Calculated properties

Task: estimate the AM05 result for Al₃Fe₆Si₂V (Cmmm).
Answer: average DOS within approximately ±0.4 eV of the Fermi level 0.758 states/eV per atom

Task: estimate the DFT (PBEsol) result for Ge₂Sc (Fmmm).
Answer: average DOS within approximately ±0.4 eV of the Fermi level 0.655 states/eV per atom, direction-averaged Drude plasma frequency 6.410 eV and product of resistivity and electron mean free path, averaged over directions 9.020 10⁻¹⁶ Ω m²

Task: estimate the hybrid DFT (HSE06) result for TaMoSi4C6 (P3m1).
Answer: average DOS within approximately ±0.4 eV of the Fermi level 0.218 states/eV per atom

Task: estimate the DFT (PBEsol) result for AlB2-type yttrium diboride.
Answer: average DOS within approximately ±0.4 eV of the Fermi level 0.352 states/eV per atom, direction-averaged Drude plasma frequency 5.287 eV, Drude ħω_p (ab-plane component) 5.503 eV, intraband plasma frequency ω_p (E ∥ c) 4.826 eV, product of resistivity and electron mean free path, averaged over directions 11.16 10⁻¹⁶ Ω m² and ab-plane ρ × λ 10.12 10⁻¹⁶ Ω m²

Q: What does mBEEF give for Ba₁₀CaLa (I4/mmm) (under biaxial strain of +2% in the (100) plane)?
A: The average DOS within approximately ±0.4 eV of the Fermi level is 1.606 states/eV per atom, the total energy per atom referenced to zero strain is 1.803 meV/atom and the ⟨σ_∥⟩ (tension positive) is 0.328 GPa.

Q: What does DFT (r2SCAN) give for CaPd2Pb (Immm)?
A: The average DOS within approximately ±0.4 eV of the Fermi level is 0.458 states/eV per atom and the maximum phonon frequency at Γ (simulation cell) is 204.1 cm-1.

Task: estimate the r2SCAN+D3(BJ) result for MoS₂Se₆TiW₂ (Pmm2).
Answer: average DOS within approximately ±0.4 eV of the Fermi level 0.320 states/eV per atom, maximum phonon frequency at Γ (simulation cell) 396.3 cm-1 and enthalpy of mixing ΔH_mix from the Pmm2 end members W₃MoS₂Se₆ and Ti₃MoS₂Se₆ 21.09 meV/atom

Task: estimate the DFT (r2SCAN) result for AgIn₂LaPt₂ (Cccm).
Answer: average DOS within approximately ±0.4 eV of the Fermi level 0.586 states/eV per atom

Q: What does r2SCAN+D3(BJ)-ATM give for Ta2AgCl12 (P-1) (remark: doubtful: the average over energy may be far from the value at the Fermi level itself, and can even change the other way)?
A: The average DOS within approximately ±0.4 eV of the Fermi level is 0.203 states/eV per atom.

Q: What does vdW-DF-C09 give for Ba₂CdSr₂Zn (Amm2)?
A: The average DOS within approximately ±0.4 eV of the Fermi level is 0.778 states/eV per atom and the enthalpy of mixing ΔH_mix from the Cmmm end members Ba₄ZnCd and Sr₄ZnCd is -3.218 meV/atom.

Task: estimate the SCAN result for Nb₄S₃Se₂Te₃ (P3m1).
Answer: average DOS within approximately ±0.4 eV of the Fermi level 0.761 states/eV per atom

Q: What does hybrid DFT (HSE06) give for C₅NNb₃V₃ (P4/mmm)?
A: The average DOS within approximately ±0.4 eV of the Fermi level is 0.420 states/eV per atom.

Task: estimate the hybrid DFT (HSE06) result for Al₂IrMoRu₂ (I4mm).
Answer: average DOS within approximately ±0.4 eV of the Fermi level 0.334 states/eV per atom

Q: What does DFT (r2SCAN) give for Ag₅Al₄Zn₃ (Cm)?
A: The average DOS within approximately ±0.4 eV of the Fermi level is 0.187 states/eV per atom, the VRH shear modulus G is 48.68 GPa, the VRH-averaged elastic modulus E is 125.9 GPa, the maximum phonon frequency at Γ (simulation cell) is 271.9 cm-1, the VRH Poisson's ratio is 0.293 and the longitudinal wave speed c_L in a polycrystal is 4.747 km s⁻¹.

Q: What does DFT (r2SCAN) give for paramontroseite vanadium dioxide (+2.4% equibiaxial strain in (010), other strain components zero)?
A: The average DOS within approximately ±0.4 eV of the Fermi level is 0.429 states/eV per atom, the spin polarisation of the electronic states near the Fermi level is 99.97 %, the highest spin moment of any atom is 0.943 μ_B, the total energy per atom referenced to zero strain is 7.176 meV/atom and the ⟨σ_∥⟩ (tension positive) is 4.580 GPa.

Task: estimate the mBEEF result for Ir₇PdSi₄ (I4̄2m).
Answer: average DOS within approximately ±0.4 eV of the Fermi level 0.651 states/eV per atom

Task: estimate the HSE12 result for BaP₂RhTi (F222).
Answer: average DOS within approximately ±0.4 eV of the Fermi level 0.274 states/eV per atom

Task: estimate the DFT (PBEsol) result for TaTi2Mo9 (Immm).
Answer: average DOS within approximately ±0.4 eV of the Fermi level 0.679 states/eV per atom, VRH shear modulus G 89.46 GPa, VRH-averaged elastic modulus E 239.3 GPa, maximum phonon frequency at Γ (simulation cell) 296.1 cm-1, enthalpy of mixing ΔH_mix from the Fm3̄m end members TaMo₃ and TiMo₃ -2.758 meV/atom and VRH Poisson's ratio 0.338

Q: What does DFT (r2SCAN) give for InSc₈ZnZr₂ (I4/mmm)?
A: The average DOS within approximately ±0.4 eV of the Fermi level is 1.237 states/eV per atom.

Q: What does DFT (PBEsol) give for Ba2NaIn (Immm)?
A: The average DOS within approximately ±0.4 eV of the Fermi level is 1.002 states/eV per atom.

Task: estimate the DFT (r2SCAN) result for NbNi₄V₃ (I4mm).
Answer: average DOS within approximately ±0.4 eV of the Fermi level 0.838 states/eV per atom, maximum phonon frequency at Γ (simulation cell) 302.4 cm-1 and enthalpy of mixing ΔH_mix from the P4/nmm end members NbNi and VNi 26.23 meV/atom

Task: estimate the DFT (r2SCAN) result for GePt₂Si₅Sr₂ (Amm2).
Answer: average DOS within approximately ±0.4 eV of the Fermi level 0.288 states/eV per atom, maximum phonon frequency at Γ (simulation cell) 397.9 cm-1 and enthalpy of mixing ΔH_mix from the I4mm end members SrPtGe₃ and SrPtSi₃ 0.423 meV/atom

Q: What does DFT (PBEsol) give for Sn7Ge4Si (P3m1) (+0.8% biaxial strain in the (0001) plane)?
A: The average DOS within approximately ±0.4 eV of the Fermi level is 0.133 states/eV per atom, the total energy per atom referenced to zero strain is 1.126 meV/atom and the ⟨σ_∥⟩ (tension positive) is 0.780 GPa.

Task: estimate the optB88-vdW+U result for Lu₃MgO (Pm3̄m).
Answer: average DOS within approximately ±0.4 eV of the Fermi level 0.641 states/eV per atom